Computed values

At the ωB97X-D3(BJ) level, WOF4 + SiH4 → W(SiH3)(OH)F4 (addition, gas phase) shows an interatomic distance of the former H–Si bond in the product of 4.31 Å and a H-Si Mayer BO (cleaved bond, product) of 0.02.